{"formula": "bare β-Si3N4(0001)", "case": "surface Si atom (bonded to 3 N, and to N of the adsorbate; 0.3 Å below the adsorbate-free surface's top heavy atom; one of 2 alike) beside intact adsorbed SiH(NMe2)3, coverage 0.67 per nm²", "xc": "r2SCAN+rVV10", "remark": "the surface is metastable, as it has a lower form; at best metastable, as a reacted form is lower", "distance from Si to its nearest bonded N neighbour [Å]": 1.63, "maximum bond distance r_max(Si–N) [Å]": 1.80, "surface–adsorbate Si–N bond length [Å]": 1.93}